Simulation summary

formula, symmetry, system, functional, threshold energy for strong absorption (10 per micrometer) [eV], reflectance at 589 nm [%], optical constant n at 589 nm, optical extinction coefficient at a wavelength of 589 nm, optical constant n at 193 nm, optical extinction coefficient at a wavelength of 193 nm, measured
CaCsSbCl₆, P312, -, r2SCAN, 3.922, 9.164, 1.868, 0.000, 1.826, 1.975, -
SnGe₃Se₃Te, Amm2, "+2% equibiaxial strain in (100), other strain components zero", PBEsol, 0.849, 70.17, 4.144, 5.394, 1.108, 1.982, -
Ga₂SrP₂, P6₃/mmc, in the SrAl₂P₂ lattice, TM, 1.974, 40.88, 4.409, 0.756, 1.045, 2.393, -
YLuH2O2S2, Pm, -1.2% biaxial strain in the (001) plane, HSE06, 4.611, 14.18, 2.208, 0.000, 2.611, 1.149, -
MgCdPb2O4, Pmm2, on the lattice of MgCdSn2O4, rev-vdW-DF2, 1.472, 31.23, 2.623, 1.460, 1.535, 1.254, -
In2F3, C2/m, -, r2SCAN, 2.708, 18.44, 2.504, 0.042, 1.117, 0.845, -
silver pyrosilicate (Ag₆Si₂O₇), P2/c, "uniaxially strained by +3% along [010], zero transverse strain", r2SCAN0, 3.764, 12.24, 2.076, 0.000, 2.111, 0.699, -
PtSnSe₄, C2/m, -, TASK, 1.708, 40.98, 4.029, 1.421, 2.289, 1.672, -
stannite CZGS, I-42m, "uniaxially strained by +3% along [001], zero transverse strain", HSE06, 2.998, 21.01, 2.689, 0.093, 2.497, 1.318, "unstrained Cu2ZnGeS4 (phase not stated): refractive index 2.65 (at 886 nm, at photon energy 1.4 eV)"
GaBi₃S₃Te₃, Pm, +1.2% isotropic strain within the (001) plane, HSE06, 2.107, 43.00, 4.762, 0.464, 0.940, 1.803, -
Zr₂SOH₂Br₂, Pm, -, mTASK, 3.738, 16.53, 2.370, 0.000, 2.507, 1.656, -
Ag₂CaS₂, P-3m1, pressurized to 5 GPa, GW (G0W0 from HSE06), 3.811, 20.53, 2.657, 0.004, 2.595, 1.617, -